Calculated properties

r2SCAN, with a whole hole gives zircon-type scandium phosphate (element: O, hole: whole) an O K-edge energy at the first inflection point (full core hole) of 533.9 eV, a position of the lowest-energy peak in the oxygen K-edge X-ray absorption spectrum calculated with a full 1s core hole of 534.9 eV, a X-ray absorption cross section at the first maximum of the oxygen K edge in the full-core-hole approximation of 0.941 Mb and an energy of the strongest O K-edge peak (full core hole) of 537.4 eV.
r2SCAN, with a whole hole predicts that Ruddlesden-Popper ZrBa2O4 (element: O, hole: whole) has an O K-edge energy at the first inflection point (full core hole) of 531.2 eV, a position of the lowest-energy peak in the oxygen K-edge X-ray absorption spectrum calculated with a full 1s core hole of 532.4 eV, a X-ray absorption cross section at the first maximum of the oxygen K edge in the full-core-hole approximation of 0.876 Mb and an energy of the strongest O K-edge peak (full core hole) of 532.4 eV.
r2SCAN, with a whole hole gives the dysprosium bismuth oxide Dy3BiO3 [#12] (element: O, hole: whole) an O K-edge energy at the first inflection point (full core hole) of 531.7 eV, a position of the lowest-energy peak in the oxygen K-edge X-ray absorption spectrum calculated with a full 1s core hole of 532.3 eV, a X-ray absorption cross section at the first maximum of the oxygen K edge in the full-core-hole approximation of 1.018 Mb and an energy of the strongest O K-edge peak (full core hole) of 532.3 eV.